* Ag2HgGeTeS3 in Cm, interstitial F: the study of a defect (r2SCAN+rVV10, against HSE06's band edges) defect's formation energy in mid-gap, under the growth that favours it 0.86 eV, interstitial's formation energy in mid-gap, from its element -2.27 eV
* In3GaSb4 in I-42m, interstitial Sb: the study of a defect (r2SCAN+rVV10, against HSE06's band edges) defect's formation energy in mid-gap, under the growth that favours it 2.56 eV, interstitial's formation energy in mid-gap, from its element 2.56 eV
* Ca2MgO3 in P-3m1, Sr on Ca's site: the study of a defect (r2SCAN, against HSE06's band edges, with one trapped carrier's self-interaction removed) defect's formation energy in mid-gap, under the growth that favours it 0.57 eV
* AgCuIn2Te2Se2 in C2, Cl at an interstitial site: the study of a defect (r2SCAN+rVV10, against HSE06's band edges) defect's formation energy in mid-gap, under the growth that favours it 1.72 eV, interstitial's formation energy in mid-gap, from its element 0.16 eV
* 3R beta-copper(I) thiocyanate, H at an interstitial site: the study of a defect (r2SCAN, against HSE06's band edges, with one trapped carrier's self-interaction removed) defect's formation energy in mid-gap, under the growth that favours it 0.80 eV
* β-aluminum titanate, Rh at the Ti position: the study of a defect (r2SCAN, against HSE06's band edges) defect's formation energy in mid-gap, under the growth that favours it 1.31 eV, defect's formation energy in mid-gap on its cheapest site, under the growth that favours it 1.31 eV
* wolframite indium tantalate, Ag at an interstitial site: the study of a defect (r2SCAN, against HSE06's band edges, with one trapped carrier's self-interaction removed) defect's formation energy in mid-gap, under the growth that favours it 3.67 eV, interstitial's formation energy in mid-gap, from its element 3.67 eV
* In4SnSe4 in Pa-3, Cl at an interstitial site: the study of a defect (r2SCAN, against HSE06's band edges) defect's formation energy in mid-gap, under the growth that favours it 0.69 eV, interstitial's formation energy in mid-gap, from its element -1.01 eV
* dolomite-type SrSn(BO3)2 in R-3, interstitial Cl: the study of a defect (r2SCAN, against HSE06's band edges) defect's formation energy in mid-gap, under the growth that favours it 3.63 eV, mid-gap cost of interstitial Cl from its element 2.30 eV
* orthorhombic ZnGeN2 in Pna21, interstitial Li: the study of a defect (r2SCAN, against HSE06's band edges) defect's formation energy in mid-gap, under the growth that favours it 0.95 eV, interstitial's formation energy in mid-gap, from its element 0.02 eV
* monoclinic zirconia, Bi at the Zr position: the study of a defect (r2SCAN, against HSE06's band edges) defect's formation energy in mid-gap, under the growth that favours it 0.77 eV
* 3R-MoSe2 in R3m, interstitial Pd: the study of a defect (r2SCAN+rVV10, against HSE06's band edges) defect's formation energy in mid-gap, under the growth that favours it 1.46 eV, interstitial's formation energy in mid-gap, from its element 1.43 eV
* cubic antiperovskite Ca3SnO, Ag at the Ca position: the study of a defect (r2SCAN, against HSE06's band edges) defect's formation energy in mid-gap, under the growth that favours it 1.19 eV
* orthorhombic GeS in Pnma, N on S's site: the study of a defect (r2SCAN+rVV10, against HSE06's band edges) defect's formation energy in mid-gap, under the growth that favours it 1.75 eV
* hexafluoroethane (C2F6) in C2/m, Cl at an interstitial site: the study of a defect (r2SCAN+rVV10, against HSE06's band edges) defect's formation energy in mid-gap, under the growth that favours it 3.31 eV, interstitial's formation energy in mid-gap, from its element 2.11 eV
* zinc-blende GeSi in F-43m, Sc at the Si position: the study of a defect (r2SCAN, against HSE06's band edges) defect's formation energy in mid-gap, under the growth that favours it 3.13 eV